Bi2ZrCa [R-3m], uniaxial strain ε = +2.4% along [1-100]
functional: PET-OMat-S (machine-learned potential)
volume: 30.5 Å^3/atom

CsAuC2 [P42/mmc]
functional: r2SCAN meta-GGA
mass per unit volume: 4.930 g/cm3
average distance from each atom to its closest neighbor: 1.979 Å
a: 5.181 Å
c: 8.881 Å
⟨d⟩ from the Au site to its 2 NNs: 1.971 Å

Zn2SiO4-III [Pnma], biaxially strained by -0.5% in the (010) plane
functional: r2SCAN meta-GGA
maximum distance from O to its first-shell neighbors: 1.633 Å
strain along the (010) plane normal: 0.463 %

LaSr2NaSe4 [P2/m], biaxially strained by -1.5% in the (001) plane
functional: DFT (PBEsol)
lowest ω_opt(Γ) (< 0 if imaginary): 61.88 cm⁻¹
⟨ε∞⟩: 5.944
static refractive index n(0) averaged over directions: 2.438

ilmenite-type ZnGeO3 [R-3]
functional: DFT (PBEsol)
volume: 9.9 Å^3/atom

ordered In1.5Al0.5O3 [R3]
functional: HSE12s+SOC
remark: doubtful
hole effective mass mh* harmonically averaged over directions: 1.517 m₀

SnTe2 [P-3m1]
functional: rVV10
volume: 32.8 Å^3/atom

AgSrF4 [I4/mcm]
functional: r2SCAN+D3(BJ)
electronic DOS in a window of about ±0.4 eV centered on the Fermi energy: 0.452 states/eV per atom